Simulation summary

When the etch step (*O)3Si(OH) + HF(g) + HF(g) → (*O)2SiF(OH) + *OH + HF(g) (HF breaking the Si-O back bond, with a second HF as the proton's relay) on amorphous SiO2 surface with 1.4 free OH/nm² (Si site with initial Si-O bond lengths of 1.62, 1.63, 1.65 and 1.66 Å, cleavage of the 1.66 Å bond, 1.45 nm² surface cell) is calculated with HSE06-D3(BJ)//r2SCAN+rVV10 with a ωB97M-V cluster correction (remark: r2SCAN+rVV10 missed its lab check on barriers; a higher saddle may lie on the way; a lower adsorbed state, with the proton already passed, may exist; one patch of a glass that a learned potential made; one site of one small amorphous model; the surface is metastable, as it has a lower form), the activation barrier relative to the adsorbed reactants is 1.02 eV.